First-principles data

compound  system  theory  remark  result
adsorbate-free Mo(110) surface  ordered monolayer of the phosphonic acid C12H24F3O3P (R-PO(OH)2 → RPO3H* + ½ H2, R = 12,12,12-trifluorododecyl)  r2SCAN+rVV10 on rev-vdW-DF2 geometries  this kind of calculation missed its lab check  packing density with the lowest energy per molecule among 3.58, 4.09 and 4.77 4.77 molecules/nm²
adsorbate-free Ru(0001) surface  ordered monolayer of the sulfonic acid C4H10O3S (R-SO3H → RSO3* + ½ H2, R = butyl)  rev-vdW-DF2  this kind of calculation missed its lab check  packing density with the lowest energy per molecule among 3.17, 3.97 and 4.54 4.54 molecules/nm²
adsorbate-free Cu(100) surface  ordered monolayer of the phosphonic acid C8H19O3P (R-PO(OH)2 → RPO3* + H2, R = octyl)  BEEF-vdW on rev-vdW-DF2 geometries  this kind of calculation missed its lab check  packing density with the lowest energy per molecule among 3.94, 4.51 and 5.26 3.94 molecules/nm²
adsorbate-free Ag(111) surface  ordered monolayer of the phosphonic acid C4H11O3P (R-PO(OH)2 → RPO3H* + ½ H2, R = butyl)  optB88-vdW on rev-vdW-DF2 geometries  this kind of calculation missed its lab check  packing density with the lowest energy per molecule among 3.47, 3.97 and 4.63 3.97 molecules/nm²
hydroxylated α-Al2O3(0001) surface with 15.3 bridging OH groups per nm²  ordered monolayer of the aminosilane C15H35NSi (O-H* + R-SiMe2(NMe2) → O-SiMe2R* + HNMe2, R = undecyl)  rev-vdW-DF2  this kind of calculation missed its lab check  packing density with the lowest energy per molecule among 2.04, 2.56 and 3.41 2.56 molecules/nm²
adsorbate-free Co(0001) surface  ordered monolayer of the amine C8H19N (R-NH2 → RNH2*, R = octyl)  BEEF-vdW on rev-vdW-DF2 geometries  this kind of calculation missed its lab check  packing density with the lowest energy per molecule among 3.81, 4.76 and 5.44 4.76 molecules/nm²
adsorbate-free W(110) surface  ordered monolayer of the thiol C11H22S (R-SH → RS* + ½ H2, R = undec-10-enyl)  r2SCAN+rVV10 on rev-vdW-DF2 geometries  this kind of calculation missed its lab check  packing density with the lowest energy per molecule among 3.54, 4.04 and 4.72 3.54 molecules/nm²
α-cristobalite SiO2(101) with 4.9 single silanols per nm²  ordered monolayer of the silanetriol C12H28O3Si (O-H* + R-Si(OH)3 → O-Si(OH)2R* + H2O, R = dodecyl)  r2SCAN+rVV10 on rev-vdW-DF2 geometries  this kind of calculation missed its lab check; the silanes aren't cross-linked  optimal packing density in terms of energy per molecule, comparing 2.45 and 4.9 4.90 molecules/nm²
bare monoclinic ZrO2(-111)  ordered monolayer of the alcohol C12H26O (R-OH → RO* + H*, R = dodecyl, H* on a surface anion)  rev-vdW-DF2  this kind of calculation missed its lab check; at one density or more, protons moved, so the layer isn't quite the equation's product  optimal packing density in terms of energy per molecule, comparing 2.25 and 4.51 2.25 molecules/nm²
H–Si(111) (one H on each surface Si)  ordered monolayer of the alkyne C10H18 (Si-H* + R-C≡CH → Si-CH=CHR*, R = octyl)  rev-vdW-DF2  this kind of calculation missed its lab check  packing density with the lowest energy per molecule among 3.13, 3.91 and 5.21 3.91 molecules/nm²
bare monoclinic HfO2(-111) substrate  ordered monolayer of the alcohol C4H10O (R-OH → RO* + H*, R = butyl, H* on a surface anion)  r2SCAN+rVV10 on rev-vdW-DF2 geometries  this kind of calculation missed its lab check; at one density or more, protons moved, so the layer isn't quite the equation's product  optimal packing density in terms of energy per molecule, comparing 2.29 and 4.58 2.29 molecules/nm²
adsorbate-free Ta(110) surface  ordered monolayer of the phosphonic acid C18H39O3P (R-PO(OH)2 → RPO3H* + ½ H2, R = octadecyl)  optB88-vdW on rev-vdW-DF2 geometries  this kind of calculation missed its lab check  packing density with the lowest energy per molecule among 3.72, 4.35 and 5.21 3.72 molecules/nm²